Simulation summary

* monoclinic ordered Hg₀.₂₅Zn₀.₇₅S₀.₂₅Se₀.₇₅ (010) (space group Cm), 6.0 Å thick film: HSE electron affinity χ 3.8 eV
* Zn3SeTe2 (space group Cc), (010) surface, 12.6 Å film: r2SCAN+D4 electron affinity χ 3.4 eV
* GaB2P2Sb (space group P3m1), (11-20) surface, 7.2 Å film: r²SCAN electron affinity χ 4.6 eV
* post-perovskite calcium metastannate (110), 12.0 Å thick film: optB86b-vdW electron affinity χ 4.0 eV
* orthorhombic calcium dioxide (100) (space group Pna2₁), 14.0 Å thick film: GGA-PBEsol electron affinity χ 1.4 eV
* rhombohedral Br1 Cs1 O3 (112̄0) (space group R3m), 9.7 Å thick film: HISS+SOC electron affinity χ 1.2 eV
* monoclinic I1 O2 Pb1 Sb1 (010) (space group P2₁/m), 10.6 Å thick film: HSE electron affinity χ 2.8 eV
* tetragonal ordered CdS₀.₂Se₀.₈ (100) (space group I4̄m2), 4.3 Å thick film: r²SCAN electron affinity χ 3.7 eV
* monoclinic Ba1 N3 W1 (110) (space group C2/m), 14.9 Å thick film: GGA-PBEsol electron affinity χ 1.5 eV
* monoclinic ordered MgGe₀.₅Si₀.₅O₃ (010) (space group P2₁/c), 7.6 Å thick film: r²SCAN electron affinity χ 3.4 eV
* tetragonal K1 Li1 S1 (100) (space group P4/nmm), 4.3 Å thick film: DFT-LDA electron affinity χ 1.5 eV
* aluminium arsenide (110), 8.0 Å thick film: PBE0@PBE electron affinity χ 3.7 eV [experiment: AlAs (F-43m): electron affinity 3.5 eV (approximate value)]
* monoclinic N3 W1 Y1 (010) (space group C2/m), 7.1 Å thick film: HSE electron affinity χ 3.3 eV
* sodium metagallate, thin (010)-oriented layer, thickness of about 7 Å, with substitution of the outermost Na by Cu: HSE electron affinity χ 3.6 eV
* NiAs-type BaO (space group P63/mmc), (11-20) surface, 11.2 Å film: r²SCAN electron affinity χ 0.6 eV [experiment: BaO (Fm-3m): electron affinity 0.6 eV (approximate, oxide cathode, photoemission and absorption thresholds)]
* MgZn2S3 (space group Cmc21), (100) surface, 11.6 Å film: TASK electron affinity χ 2.1 eV
* orthorhombic F4 Ni1 Sr1 (010) (space group Cmc2₁), 14.3 Å thick film: DFT-LDA (remark: not the ground state) electron affinity χ 5.0 eV
* marcasite-type osmium ditelluride (010), 12.8 Å thick film: r²SCAN electron affinity χ 4.8 eV
* monoclinic Mg3 Pb4 Se7 (100) (space group C2/m), 8.3 Å thick film: r²SCAN electron affinity χ 4.3 eV
* monoclinic zinc tungsten oxide (001) (space group P2₁/c), 5.1 Å thick film: GGA-PBEsol electron affinity χ 4.6 eV
* rhombohedral As1 Ga2 N1 (112̄0) (space group R3m), 5.4 Å thick film: DFT-LDA electron affinity χ 4.9 eV
* monoclinic Ba1 Cd2 Cs2 Te4 (010) (space group C2/m), 7.1 Å thick film: r²SCAN electron affinity χ 2.6 eV
* PdGeS3, Fe substituting for Pd in a sheet, 1 in 4: HSE03 (remark: doubtful) electron affinity χ 4.6 eV
* triclinic ordered ReS₀.₅Se₁.₅ (space group P1̄), ultrathin sheet, 1L: DFT-LDA electron affinity χ 4.2 eV